Compound, Case, Theory, Remark, Result
Mg_4 on unpassivated Ge(100) p(2×2) (buckled-dimer reconstruction), energetically preferred flat adsorption geometry, r²SCAN+rVV10, an atom lies within the surface; the flat form isn't level, "shortest Mg-Mg bond length in the cluster 2.94 Å; min. distance to a surface germanium atom 2.58 Å; μ_spin(cluster), Hirshfeld 0.0 Bohr magnetons; binding energy of the cluster to the surface, relative to the free cluster in the same frozen geometry (positive if bound) 7.42 eV"
a 5-atom Mg cluster on bare rutile TiO2(110), lowest flat-lying form, r²SCAN+rVV10, depends on the slab's thickness, "shortest Mg-Mg bond length in the cluster 2.92 Å; min. distance to a surface oxygen atom 1.94 Å; μ_spin(cluster), Hirshfeld 0.0 Bohr magnetons; binding energy of the cluster to the surface, relative to the free cluster in the same frozen geometry (positive if bound) 10.02 eV"
Mg_3 on clean C54 TiSi2(001), energetically preferred flat adsorption geometry, r²SCAN+rVV10, "the thin slab distorts; the surface is metastable, as it has a lower form", "shortest Mg-Mg bond length in the cluster 2.85 Å; min. distance to a surface silicon atom 2.56 Å; μ_spin(cluster), Hirshfeld 0.0 Bohr magnetons; binding energy of the cluster to the surface, relative to the free cluster in the same frozen geometry (positive if bound) 4.48 eV"
3-atom magnesium cluster on the (0001) surface of cobalt, energetically preferred flat adsorption geometry, RPBE, -, "shortest Mg-Mg bond length in the cluster 3.12 Å; min. distance to a surface cobalt atom 2.54 Å; cluster net charge from Bader analysis 2.68 e; μ_spin(cluster), Hirshfeld 0.0 Bohr magnetons; binding energy of the cluster to the surface, relative to the free cluster in the same frozen geometry (positive if bound) 4.44 eV"
cluster of 3 Mg atoms on a single layer of 1T-HfS2, minimum-energy piled-up or vertical arrangement, r²SCAN+rVV10, -, "shortest Mg-Mg bond length in the cluster 2.94 Å; min. distance to a surface sulfur atom 2.53 Å; μ_spin(cluster), Hirshfeld 0.0 Bohr magnetons; binding energy of the cluster to the surface, relative to the free cluster in the same frozen geometry (positive if bound) 3.97 eV"